- Si$_{0.5}$Ge$_{0.5}$(100)-2×1 with 1 ML of Cl (one on every dimer atom), Si atom (in C6H16NSi; bonded to 2 H and N, and to Cl of the surface) of reacted SiH3(NiPr2) (split into C6H16ClNSi (with Cl from the slab, with no bond to the surface) and H (on Ge)), surface coverage 0.82 nm⁻²: r2SCAN ΔSCF on r2SCAN+rVV10 geometries (remark: its lab check passed, but had no case like this; one random arrangement of the alloy; other products may be lower) Si 2p3/2 core ionization energy (relative to the vacuum level of the surface with no adsorbate, calibrated using one experimental peak) 106.38 eV, Si 2p3/2 binding energy shift relative to the substrate peak 1.07 eV, initial-state Si 2p3/2 chemical shift referenced to the substrate signal -0.79 eV, screening component of the substrate-referenced silicon 2p3/2 binding-energy shift 1.86 eV
- bare Si(111) reconstructed 2×2 with adatoms and rest atoms, surface Si atom (bonded to 3 Si, and to C of the adsorbate; 0.3 Å above the adsorbate-free surface's top heavy atom) beside reacted AlMe2Cl (split into CH3AlCl (on Si) and CH3 (on Si)), surface coverage 0.65 nm⁻²: PBEsol ΔSCF on r2SCAN+rVV10 geometries (remark: its lab check passed, but had no case like this; the real surface's full reconstruction is left out; other products may be lower) Si 2p3/2 core ionization energy (relative to the vacuum level of the surface with no adsorbate, calibrated using one experimental peak) 104.59 eV, Si 2p3/2 binding energy shift relative to the substrate peak 0.36 eV
- clean C54-TiSi$_{2}$(001), Si atom (bonded to 2 Si and 2 Ti of the surface) of reacted SiI4 (split into Si (on Si and Ti) and 4 × I (on Ti)), surface coverage 0.64 nm⁻²: r2SCAN ΔSCF on r2SCAN+rVV10 geometries (remark: its lab check passed, but had no case like this; the thin slab distorts; the surface is metastable, as it has a lower form; other products may be lower) Si 2p3/2 binding energy (referenced to the Fermi level, calibrated to one measured line) 98.23 eV, Si 2p3/2 binding energy shift relative to the substrate peak -0.74 eV, initial-state Si 2p3/2 chemical shift referenced to the substrate signal -0.73 eV, screening component of the substrate-referenced silicon 2p3/2 binding-energy shift -0.01 eV
- β-Si3N4(0001) with 6.0 NH2 and 6.0 NH per nm², Si atom (in H8NSi3; bonded to 3 H and N; one of 2 alike) of the adsorbed product of the step N-H* + SiH3(NSi2H6) → N-SiH2(NSi2H6)* + H2, coverage 0.67 per nm²: PBEsol ΔSCF on r2SCAN+rVV10 geometries (remark: its lab check passed, but had no case like this; the product may have lower forms) Si 2p3/2 core ionization energy (relative to the vacuum level of the surface with no adsorbate, calibrated using one experimental peak) 105.59 eV, Si 2p3/2 binding energy shift relative to the substrate peak 1.04 eV
- clean anatase TiO$_{2}$(101), Si atom (bonded to 2 H and 2 I) of intact adsorbed SiH2I2, surface coverage 0.86 nm⁻²: r2SCAN ΔSCF on r2SCAN+rVV10 geometries (remark: its lab check passed, but had no case like this; at best metastable, as a reacted form is lower) Si 2p3/2 core ionization energy (relative to the vacuum level of the surface with no adsorbate, calibrated using one experimental peak) 107.52 eV
- clean monoclinic HfO$_{2}$($\bar{1}$11) surface, Si atom (in I3Si; bonded to 3 I, and to O of the surface) of reacted SiI4 (split into I3Si (on Hf and O) and I (on Hf)), surface coverage 0.76 nm⁻²: r2SCAN ΔSCF on r2SCAN+rVV10 geometries (remark: its lab check passed, but had no case like this; other products may be lower) Si 2p3/2 core ionization energy (relative to the vacuum level of the surface with no adsorbate, calibrated using one experimental peak) 108.10 eV
- amorphous SiO$_{2}$ bearing 4.1 silicon-bound CH$_{3}$ groups per square nanometer, surface Si atom (bonded to 2 O and C, and to O of the adsorbate; 0.1 Å below the adsorbate-free surface's top heavy atom) beside intact adsorbed OH, surface coverage 0.69 nm⁻²: PBEsol ΔSCF on r2SCAN+rVV10 geometries (remark: its lab check passed, but had no case like this; one small patch, and a learned potential made the glass; at best metastable, as a reacted form is lower; a bond of the surface opens) Si 2p3/2 core ionization energy (relative to the vacuum level of the surface with no adsorbate, calibrated using one experimental peak) 107.02 eV, Si 2p3/2 binding energy shift relative to the substrate peak -0.82 eV
- ZnO(0001) (wurtzite, hydroxylated, 5.6 bridging OH/nm²), Si atom (in Cl2HSi; bonded to H and 2 Cl, and to O of the surface) of reacted SiHCl3 (split into Cl2HSi (on O) and Cl (on Zn)), surface coverage 0.92 nm⁻²: r2SCAN ΔSCF on r2SCAN+rVV10 geometries (remark: its lab check passed, but had no case like this; the slab has an unscreened polarization field; the slab's own field lowers the top's lines by roughly 0.2 eV against the substrate's; other products may be lower) Si 2p3/2 core ionization energy (relative to the vacuum level of the surface with no adsorbate, calibrated using one experimental peak) 105.78 eV
- uncovered (111) face of CoSi$_{2}$ with a terminal silicon–cobalt–silicon trilayer, surface Si atom (bonded to Co, and to O and 2 Cl of the adsorbate; 1.2 Å above the adsorbate-free surface's top heavy atom) beside reacted WOCl4 (split into Cl2OW (on Co and Si), Cl (on Si) and Cl (on Co and Si)), surface coverage 0.91 nm⁻²: r2SCAN ΔSCF on r2SCAN+rVV10 geometries (remark: its lab check passed, but had no case like this; other products may be lower) Si 2p3/2 binding energy (referenced to the Fermi level, calibrated to one measured line) 101.00 eV, Si 2p3/2 binding energy shift relative to the substrate peak 1.61 eV, initial-state Si 2p3/2 chemical shift referenced to the substrate signal 1.13 eV, screening component of the substrate-referenced silicon 2p3/2 binding-energy shift 0.48 eV
- Ir(111)-(2×2) with 0.25 ML of O in fcc sites, Si atom (in C4H11NSi; bonded to H and N, and to O and Ir of the surface) of reacted SiH3(NEt2) (split into C4H11NSi (on Ir and O), OH (with O from the slab, with no bond to the surface) and H (on Ir)), surface coverage 0.98 nm⁻²: RPBE ΔSCF on r2SCAN+rVV10 geometries (remark: its lab check passed, but had no case like this; other products may be lower) Si 2p3/2 binding energy (referenced to the Fermi level, calibrated to one measured line) 100.20 eV
- bare monoclinic ZrO2(-111), Si atom (bonded to 4 Cl, and to O of the surface) of intact adsorbed SiCl4, coverage 0.75 per nm²: HSE06 ΔSCF on r2SCAN+rVV10 geometries (remark: its lab check passed, but had no case like this; at best metastable, as a reacted form is lower) Si 2p3/2 core ionization energy (relative to the vacuum level of the surface with no adsorbate, calibrated using one experimental peak) 108.28 eV
- bare 4H-SiC(11-20), surface Si atom (bonded to 3 C, and to Cl of the adsorbate; 0.1 Å below the adsorbate-free surface's top heavy atom; Si-C 1.78 to 1.89 Å, Si-adsorbate Cl 2.26 Å) beside intact adsorbed HfCl4, coverage 0.93 per nm²: r2SCAN ΔSCF on r2SCAN+rVV10 geometries (remark: its lab check passed, but had no case like this) Si 2p3/2 core ionization energy (relative to the vacuum level of the surface with no adsorbate, calibrated using one experimental peak) 105.89 eV, Si 2p3/2 binding energy shift relative to the substrate peak 0.35 eV, initial-state Si 2p3/2 chemical shift referenced to the substrate signal 0.24 eV, screening component of the substrate-referenced silicon 2p3/2 binding-energy shift 0.11 eV
- pristine Mo(110), Si atom (in BrSi; bonded to Br, and to 4 Mo of the surface) of reacted SiBr4 (split into BrSi (on Mo) and 3 × Br (on Mo)), surface coverage 0.89 nm⁻²: PBEsol ΔSCF on r2SCAN+rVV10 geometries (remark: its lab check passed, but had no case like this; other products may be lower) Si 2p3/2 binding energy (referenced to the Fermi level, calibrated to one measured line) 99.25 eV
- bare, unpassivated (110) GaAs, Si atom (bonded to 2 N and 2 C) of intact adsorbed SiMe2(NMe2)2, surface coverage 0.74 nm⁻²: HSE06 ΔSCF on r2SCAN+rVV10 geometries (remark: its lab check passed, but had no case like this) Si 2p3/2 core ionization energy (relative to the vacuum level of the surface with no adsorbate, calibrated using one experimental peak) 106.47 eV
- pristine Ru(0001), Si atom (bonded to 3 O and C) of intact adsorbed Si(nPr)(OMe)3, surface coverage 0.63 nm⁻²: RPBE ΔSCF on r2SCAN+rVV10 geometries (remark: its lab check passed, but had no case like this) Si 2p3/2 binding energy (referenced to the Fermi level, calibrated to one measured line) 102.42 eV